DFT results

tetragonal Pt2Cu5Ni (I4/mmm), -1% biaxial strain in the (100) plane by PBEsol (remark: doubtful: the average over energy may be far from the value at the Fermi level itself, and can even change the other way) → N(E) within ~0.2 eV of E_F 0.784 states/eV per atom
trigonal InAl3N2As2 (P3m1), -1% biaxial strain in the (11-20) plane by PBEsol → N(E) within ~0.2 eV of E_F 0.080 states/eV per atom, strain energy 1.887 meV/atom, average in-plane stress (tensile positive) -1.688 GPa